Task: estimate the PBEsol ΔSCF on r2SCAN geometries result for Te replacing O in monoclinic gallium(III) oxide (charge +2, on the O site with 3 Ga at 1.84 to 1.94 Å, atom: Te with 1 O at 2.04 Å and 4 Ga at 2.53 to 3.11 Å, part of the defect) (remark: such values missed their lab check, which had only other elements).
Answer: Te 3d core-level shift with respect to Te_O in the 0 charge state 2.21 eV

Task: estimate the r2SCAN ΔSCF result for F replacing Te in zincblende cadmium telluride (charge +1, atom: Te with 4 Cd at 2.76 to 2.87 Å, 5.4 Å from the defect) (remark: such values missed their lab check, which had only other elements).
Answer: Te 3d core-level binding energy shift from the defect-free crystal 0.37 eV, initial-state Te 3d binding-energy shift with respect to the pristine crystal 0.37 eV and final-state contribution to the Te 3d core-level shift relative to the perfect crystal 0.00 eV